Computed values

| crystal | space group | case | functional | remark | result |
|---|---|---|---|---|---|
| Nb | Im-3m | Ga on Nb's site | r2SCAN meta-GGA | the same calculation in PBEsol missed its lab check | diagonal component of the isotropic elastic dipole tensor, P11 = P22 = P33 (positive for lattice expansion) -3.6 eV |
| ruthenium monosilicide | Pm3̄m | germanium dopant on a ruthenium site (Ge_Ru) | r2SCAN + defect scattering theory | not checked against measurements | specific residual resistivity (dilute limit) 4.97 μΩ cm per at.% |
| clean Si(001)-2x1 | - | reaction B2H6(g) → BH3* + BH3* (dissociative adsorption; the two halves go to opposite ends of two neighbouring dimers) at whichever two nearby dimer atoms give the lowest path (bare Si and bare Si), lateral cell area of 2.36 nm² | r2SCAN+rVV10 | - | zero-point correction to the activation barrier (from an intermediate) -0.10 eV; zero-point vibrational energy (ZPVE) correction to the TS energy, relative to the separated reactants -0.12 eV; zero-point energy correction to the adsorption energy before reaction 0.01 eV; zero-point energy correction to the reaction energy from the separated reactants to the product -0.11 eV |
| amorphous In-Ga-Zn-O (In:Ga:Zn = 3:1:2) | - | O atom (bonded to 4 In; 3.21 Å from the defect) at interstitial H (charge +1; as a hydroxyl; nearest metals Ga at 2.4 Å, In at 2.6 Å, In at 2.6 Å, Zn at 2.7 Å and In at 2.8 Å) | r2SCAN meta-GGA | not checked against measurements; a learned potential made the glass; without the cell's charged background, about 0.2 eV higher per unit of positive charge; with the core hole its sign may differ | initial-state chemical shift of the O 1s binding energy from its mean in the defect-free film 0.13 eV; change in the atom's initial-state O 1s binding energy on introducing the defect 0.01 eV |
| extra Ti atom on the surface of free-standing pentagonal monolayer PdSe₂ | - | - | dielectric-dependent range-separated hybrid r2SCAN | such values missed their lab check | (0/+1) thermodynamic transition level above the valence band edge 0.73 eV; (0/+1) thermodynamic transition level below the conduction band edge 2.07 eV; ε(+1/0) − E_vac -5.57 eV; (-1/0) thermodynamic transition level above the valence band edge 1.94 eV; (-1/0) thermodynamic transition level below the conduction band edge 0.87 eV; ε(0/-1) − E_vac -4.36 eV |
| HfZrO4 | P21 | Mg on Hf's site, an ordered alloy | HSE06 hybrid DFT | the carriers may be the host's own; a charge may not be stable; the host's gap may be too narrow | (0/+2) thermodynamic transition level above the valence band edge 0.35 eV; (0/+2) thermodynamic transition level below the conduction band edge 5.40 eV |
| bare Mo(110) slab | - | full inhibitor layer of methanethiol (bound by MeSH → CH3S* + ½ H2), 1.54 nm² surface unit cell, packing density 7.8 molecules/nm² | r2SCAN+rVV10 | its electronic state is in doubt | average sulfur–molybdenum distance for the bonds that attach the adsorbate to the surface 2.46 Å; average Bader partial charge of the largest surface-bound fragment of a molecule -0.59 e; difference in cell dipole moment, inhibited minus uninhibited surface (positive if its positive end points outward) 1.94 e Å |
| zinc-blende SiGe | F-43m | W on Si's site, an ordered alloy, net spin 2 μB at charge 0 and 1 μB at charge -1 | r2SCAN meta-GGA | the same atoms are lower as another defect; the spin is unsure; one charge would lose its carrier to a band | mass-weighted displacement ΔQ between charge states 0 and -1 0.79 amu^½ Å; largest atomic displacement between the 0 and -1 charge states 0.03 Å |
| amorphous Si₂N₂O (1.7 NH₂/nm², 3.4 OH/nm², 3.4 NH/nm²) | - | reaction OH* + aniline → NHPh* + H2O, at a gas pressure of 10 Pa, in a 1.18 nm² simulation cell | transition-state theory on optB88-vdW//r2SCAN+rVV10 | r2SCAN+rVV10 missed its lab check on sticking probabilities; its edge-sharing tetrahedra may be unusually reactive; one patch of a glass that a learned potential made; the slab has a lower form; with estimated vibrations | log10(k/s⁻¹) from the adsorbed state at 250 °C -3.5 |
| InGaZnO₄ with an amorphous structure | - | O atom (bonded to 1 In and 2 Ga; 3.19 Å from the defect) at an O vacancy holding one H (charge +1; as H on metal; the missing O was bonded to 2 In and 2 Zn; nearest metals In at 2.0 Å, Zn at 2.2 Å, Zn at 2.2 Å, In at 2.6 Å and Zn at 3.2 Å) | LAK on r2SCAN geometries | such values missed their lab check; a learned potential made the glass; the sign means little, as η is near 1 | NQCC C_Q for ¹⁷O -4.47 MHz |
| breaking of the germanium-germanium bond in GeH₂F-GeH₃ (a molecular model of germanium) by the OH⁻ ion in water | - | plus 3 explicit H2O, etchant conc. 1 M, proceeding associatively | LC-ωPBE-D3(BJ)/SMD//B3LYP-D4 | this method missed its lab check | Gibbs free energy of association of the separated reactants into the reactant complex at 25 °C 37.3 kJ/mol; ΔG for forming the first intermediate, an adduct, from the separate reactants at 25 °C -0.7 kJ/mol; relative free energy of the bond-cleaved second intermediate bearing a new group on its center (25 °C, sum of isolated reactants set to zero) 77.1 kJ/mol; TS3 free energy referenced to the free reactants (H transfer, 25 °C) 88.1 kJ/mol; relative Gibbs energy of the post-reaction complex (25 °C, separated reactants as zero) -5.7 kJ/mol |
| the reaction SiHCl* → SiH* + Cl* on Si-terminated tetragonal MoSi2(112) | - | - | harmonic transition-state theory on rev-vdW-DF2 | this method missed its lab check on barriers | log10 k_fwd (s⁻¹) at 200 °C 9.8; log10 k_fwd (s⁻¹) at 300 °C 10.3; log10 k_fwd (s⁻¹) at 400 °C 10.6 |